Within HSE, La4K5Si4O16F (space group I-4) is found to have a calculated band-gap energy of 6.92 eV.
Within HSE, N2BrCl (space group C2/c) is found to have a calculated band-gap energy of 3.29 eV.
Within r2SCAN+rVV10, C10H16O5 (space group P2_1) is found to have a calculated band-gap energy of 4.79 eV.
Within HSE, UCr3Na3Se8 (space group R-3m) is found to have a calculated band-gap energy of 1.28 eV.